Computed values

At the r2SCAN meta-GGA level, La3Zn2In3 (space group Immm) shows a plasma frequency of 3.11 eV, a Fermi velocity vF (rms) of 4.55 ×10⁵ m/s, a ρ0λ product of 25.3 ×10⁻¹⁶ Ω m², a lowest Drude plasma frequency of 2.33 eV, a largest principal value of ωp of 3.74 eV and a ρ × λ (best axis) of 19.2 ×10⁻¹⁶ Ω m².